Within rev-vdW-DF2, CH3CH* on Co/Si-terminated CoSi(100) is found to have a shortest C-Si distance (adsorbate C, surface Si) of 1.86 Å, a shortest C-Co distance (adsorbate C, surface Co) of 2.02 Å, a shortest H-Co distance (adsorbate H, surface Co) of 1.74 Å, a largest C-H bond length inside the adsorbate of 1.19 Å and a length of the C–C bond in the adsorbed state of 1.48 Å. Si-terminated CoSi2(111) slab with adsorbed cyclo[CCHCHCHCH] was studied in rev-vdW-DF2, where its shortest C-Si distance (adsorbate C, surface Si) equals 1.90 Å, its shortest C-Co distance (adsorbate C, surface Co) equals 2.13 Å, its d_max(C-C) within the adsorbate equals 1.50 Å and its length of the C–H bond in the adsorbed state equals 1.09 Å. CH3CCH3(ads) on TiSi2(021) (C49 structure, Si termination, a < c < b) was studied in rev-vdW-DF2, where its shortest C-Si distance (adsorbate C, surface Si) equals 1.88 Å, its shortest C-Ti distance (adsorbate C, surface Ti) equals 2.31 Å, its largest C-H bond length inside the adsorbate equals 1.11 Å and its length of the C–C bond in the adsorbed state equals 1.53 Å. CH2NH2 adsorbed on the Si-terminated Mo3Si(110) surface was studied in rev-vdW-DF2, where its shortest C-Si distance (adsorbate C, surface Si) equals 1.94 Å, its shortest N-Mo distance (adsorbate N, surface Mo) equals 2.29 Å, its length of the C–H bond in the adsorbed state equals 1.10 Å, its length of the C–N bond in the adsorbed state equals 1.50 Å and its largest N-H bond length inside the adsorbate equals 1.03 Å. CH2 adsorbed on α-cristobalite SiO2(101) with 4.9 single silanols per nm² (coverage 0.61 per nm², intact) was studied in r2SCAN+rVV10 (remark: at best metastable, as a reacted form is lower in r2SCAN+rVV10), where its shortest adsorbate–surface C–Si distance equals 2.01 Å, its shortest adsorbate–surface C–O distance equals 1.58 Å and its largest-magnitude change in C-H bond length on adsorption (signed) equals 0.012 Å. Within rev-vdW-DF2, CH3C(CH2)CH3(ads) on Si-terminated MoSi2(112), tetragonal phase is found to have a shortest C-Si distance (adsorbate C, surface Si) of 1.94 Å and a d_max(C-C) within the adsorbate of 1.55 Å. Within rev-vdW-DF2, COH adsorbed on Ni/Si-terminated NiSi(111) is found to have a shortest C-Si distance (adsorbate C, surface Si) of 1.98 Å, a shortest C-Ni distance (adsorbate C, surface Ni) of 2.27 Å, a length of the C–O bond in the adsorbed state of 1.39 Å and a length of the O–H bond in the adsorbed state of 0.98 Å. CH3C(CH2)(CH3)N adsorbed on the Si-terminated TaSi2(10-12) surface was studied in rev-vdW-DF2, where its shortest C-Si distance (adsorbate C, surface Si) equals 1.93 Å, its shortest N-Si distance (adsorbate N, surface Si) equals 1.83 Å, its shortest N-Ta distance (adsorbate N, surface Ta) equals 2.30 Å, its d_max(C-C) within the adsorbate equals 1.54 Å and its length of the C–N bond in the adsorbed state equals 1.53 Å. Within rev-vdW-DF2, the cyclic fragment cyclo[C(CH2CH3)(SiCl3)CHCHCHCH] on the Si-terminated IrSi(011) slab (cell axes b < a < c) is found to have a shortest C-Si distance (adsorbate C, surface Si) of 1.93 Å, a shortest C-Ir distance (adsorbate C, surface Ir) of 2.29 Å, a d_max(C-C) within the adsorbate of 1.57 Å, a length of the C–Si bond in the adsorbed state of 1.91 Å and a length of the Si–Cl bond in the adsorbed state of 2.06 Å. Within rev-vdW-DF2, CH3CHCHC adsorbed on Sc/Si-terminated ScSi(010) (axes c < a < b) (remark: the program warned about an electronic state) is found to have a shortest C-Si distance (adsorbate C, surface Si) of 1.85 Å, a shortest C-Sc distance (adsorbate C, surface Sc) of 2.44 Å, a shortest H-Sc distance (adsorbate H, surface Sc) of 2.28 Å, a d_max(C-C) within the adsorbate of 1.50 Å and a largest C-H bond length inside the adsorbate of 1.14 Å. Within rev-vdW-DF2, cyclo[CCHCHCHCHCH] adsorbed on Si-terminated tetragonal WSi2(112) is found to have a shortest C-Si distance (adsorbate C, surface Si) of 1.89 Å and a d_max(C-C) within the adsorbate of 1.41 Å. C2H4 adsorbed on the Si-terminated NbSi2(10-12) surface was studied in rev-vdW-DF2, where its shortest C-Si distance (adsorbate C, surface Si) equals 1.94 Å, its largest C-H bond length inside the adsorbate equals 1.13 Å and its length of the C–C bond in the adsorbed state equals 1.56 Å. CNH2 adsorbed on Si-terminated TiSi(210) (axes b < c < a) was studied in rev-vdW-DF2, where its shortest C-Si distance (adsorbate C, surface Si) equals 1.89 Å, its shortest C-Ti distance (adsorbate C, surface Ti) equals 2.04 Å, its shortest N-Ti distance (adsorbate N, surface Ti) equals 2.21 Å, its length of the C–N bond in the adsorbed state equals 1.42 Å and its length of the N–H bond in the adsorbed state equals 1.02 Å. CH3C(CH)O adsorbed on the Si-terminated NiSi2(111) surface was studied in rev-vdW-DF2, where its shortest C-Si distance (adsorbate C, surface Si) equals 1.86 Å, its shortest O-Si distance (adsorbate O, surface Si) equals 1.69 Å, its largest C-H bond length inside the adsorbate equals 1.10 Å, its d_max(C-C) within the adsorbate equals 1.50 Å and its length of the C–O bond in the adsorbed state equals 1.36 Å. COH adsorbed on Si-terminated MnP-type RhSi(011) (axes b < a < c) was studied in rev-vdW-DF2, where its shortest C-Si distance (adsorbate C, surface Si) equals 1.84 Å, its shortest C-Rh distance (adsorbate C, surface Rh) equals 1.97 Å, its length of the C–O bond in the adsorbed state equals 1.31 Å and its length of the O–H bond in the adsorbed state equals 0.99 Å. Within rev-vdW-DF2, CH2 bound to the Si-terminated (210) face of HfSi (unit cell with b < c < a) is found to have a shortest C-Si distance (adsorbate C, surface Si) of 1.91 Å, a shortest C-Hf distance (adsorbate C, surface Hf) of 2.33 Å and a largest C-H bond length inside the adsorbate of 1.12 Å. HCHO adsorbed on the Si-terminated Mo5Si3(110) surface was studied in rev-vdW-DF2, where its shortest C-Si distance (adsorbate C, surface Si) equals 1.94 Å, its shortest O-Mo distance (adsorbate O, surface Mo) equals 2.09 Å, its length of the C–H bond in the adsorbed state equals 1.10 Å and its length of the C–O bond in the adsorbed state equals 1.44 Å.